First-principles data

* C2H8BrN [C2/c]: r2SCAN+rVV10 electron effective mass for density of states calculations 1.0 m₀, N$_{c}$ at room temperature 2.6e+19 cm^-3, energy offset of the second conduction band from the first 0.25 eV, effective mass of a hole (m*$_{h}$) 3.0 m₀, effective hole mass for density of states calculations 3.4 m₀, effective density of states for holes at room temperature 1.6e+20 cm^-3
* SiBiP [Cc]: r2SCAN+rVV10 mean imaginary dielectric constant ε₂ due to interband transitions at wavelengths of 800 to 2500 nm 1.2
* strontium magnesium niobate [P$\bar{3}$m1]: hybrid DFT (HSE06) calculated minimum vertical gap between the valence and conduction bands 4.50 eV, calculated E$_{g}$ (with SOC) 4.24 eV
* Cs$_{2}$NaAsF$_{6}$ [Fm$\bar{3}$m]: DFT (r2SCAN) electron effective mass for density of states calculations 9.4 m₀, N$_{c}$ at room temperature 7.2e+20 cm^-3, energy offset of the second conduction band from the first 0.00 eV, effective mass of a hole (m*$_{h}$) 6.5 m₀, effective hole mass for density of states calculations 18 m₀, effective density of states for holes at room temperature 1.8e+21 cm^-3